| Compound | Space group | System | experiment | Functional | Remark | Calculated bandgap [eV] |
|---|---|---|---|---|---|---|
| RbCaCO$_3$F | P$\bar{6}$m2 | (11$\bar{2}$0) slab, 7.7 Å thin film | - | HSE | - | 5.22 |
| In$_3$P$_2$As | Pmn2$_1$ | (100) slab, 6.3 Å thin film | - | HSE | - | 1.18 |
| Mn$_2$Rh$_3$Ge | P$\bar{3}$m1 | (11$\bar{2}$0) slab, 8.5 Å thin film | - | HSE | - | 0.00 |
| La$_4$HfAs$_5$ | I4 | (100) slab, 14.1 Å thin film | - | HSE | - | 0.00 |
| InSbGeTe4 | R3m | sheet, 1 layer | - | HSE03 | - | 0.65 |
| palladium(II) selenide | P4$_2$/mmc | - | PdSe (B34, P42/m): band gap = 0.2 eV (polycrystal, thermal gap, n-type) | r²SCAN | - | 0.00 |
| Mg$_2$YAs$_2$ | P$\bar{3}$m1 | (11$\bar{2}$0) slab, 10.7 Å thin film | - | HSEsol | - | 0.00 |
| ordered Hg$_{0.5}$Zn$_{0.5}$S$_{0.5}$Se$_{0.5}$ | R3m | (11$\bar{2}$0) slab, 6.0 Å thin film | - | HSE | - | 2.30 |
| NpS$_2$ | P4/nmm | - | - | HSE | - | 0.00 |
| layered LiRhO2 | R-3m | (11-20) surface, 4.6 Å film | - | HSE | doubtful: the run may have ended in a false, metastable or unconverged electronic or spin state | 0.34 |
| ordered Sn$_{0.4}$Ge$_{0.6}$S$_{0.4}$Se$_{0.6}$ | Cm | (010) slab, 7.9 Å thin film | - | HSE | - | 1.29 |
| Ba4CuAgAu8Sb6 | I-42m | - | - | HSE | - | 0.00 |
| ordered Hf$_{0.25}$Zr$_{0.75}$N | P4/mmm | (110) slab, 11.4 Å thin film | - | HSE | - | 0.00 |
| FeRuPd$_2$Ni$_4$B$_4$ | Amm2 | - | - | LDA | - | 0.00 |
| Lu4PdAuCu2 | Pm | - | - | HSE | - | 0.00 |
| TiCoNi4Al4 | Cm | - | - | HSE | - | 0.00 |